Calculated properties

compound, theory, remark, electron barrier [eV], hole barrier [eV]
zirconium carbide/gallium antimonide (100) Schottky junction, r²SCAN with HSE06 band edges, this method failed a lab check: a barrier's change between two contacts on one III–V crystal; this method failed a lab check: a barrier's change between two nitrides or other such compounds on Si or Ge, 0.26, 0.28
Ho2O2Se(0001) contacted by niobium-germanium(111), r²SCAN+rVV10 with HSE06 band edges, this method failed a lab check: a barrier's change between two metals on one substrate; 4f levels left out, 1.06, 1.90
Au5Sn/diamond(110) Schottky junction, r²SCAN with HSE06 band edges, this method failed its lab check, 3.89, 1.41
Pd2B/AlGaN2(000-1) Schottky junction, r²SCAN with HSE06 band edges, this method failed its lab check, 2.37, 1.81